transition-state theory on rev-vdW-DF2//r2SCAN+rVV10 (no better than guessing on published processes) gives the initial uptake of HfCl4 after the inhibitor acetylacetone (enol) (100 Pa; a full layer wherever it stays) on bare tungsten(110) versus amorphous SiO₂, OH coverage 4.1 nm⁻² (p_precursor = 10 Pa) (remark: this method missed its lab check on sticking probabilities; first steps on ideal surfaces, not a film's selectivity; one patch of a glass that a learned potential made; the limits are for a further step that takes 1 s or no time; the slab has a lower form; this approach missed its lab check on selectivity; uptake on W(110) is rough) a lower limit of log_10[R_uptake(W(110))/R_uptake(SiO₂)] at 150 °C of -18.5, a lower limit of log_10[R_uptake(W(110))/R_uptake(SiO₂)] at 250 °C of -18.0, a lower limit of log_10[R_uptake(W(110))/R_uptake(SiO₂)] at 350 °C of -17.3, an upper limit of the common logarithm of the uptake rate on W(110) divided by that on SiO₂, 150 °C of -10.7, an upper limit of the common logarithm of the uptake rate on W(110) divided by that on SiO₂, 250 °C of -9.2 and an upper limit of the common logarithm of the uptake rate on W(110) divided by that on SiO₂, 350 °C of -7.8.